Simulation summary

We ran DFT-PBEsol on cubic AlMoRu2 [Fm-3m] and found that its E_form is -0.29 eV per atom. We ran r2SCAN+rVV10 on MgCdCu2O4 [P4mm] and found that its DOS within ~0.2 eV of EF is 0.229 states/eV per atom. We ran DFT (LDA) on a sheet of SnO (remark: without LO-TO splitting) and found that its top zone-centre optical mode is 540 cm^-1. We ran DFT-HSE06 on tetragonal BiILaNa [P4/mmm] and found that its calculated electronic band gap is 0.22 eV. When cubic BaO6PbSrTi [F-43m] is calculated with DFT-HSE06, the calculated lowest direct band-gap energy E_dir is 3.269 eV. When RuRh [Pm-3m] is calculated with DFT (LDA) (remark: doubtful), the net magnetic moment μ is 0.00 μ_B/atom. We ran DFT-r2SCAN on orthorhombic O4TiW [Pmn21] (under +1.2% shear between [010] and [001]) (remark: doubtful: the average over energy may be far from the value at the Fermi level itself, and can even change the other way) and found that its DOS within ~0.4 eV of EF is 0.404 states/eV per atom. We ran DFT-PBEsol on orthorhombic ordered GaP0.5As0.5 [Ima2] and found that its energy relative to the ordered P-4m2 structure is 0.860 meV per atom.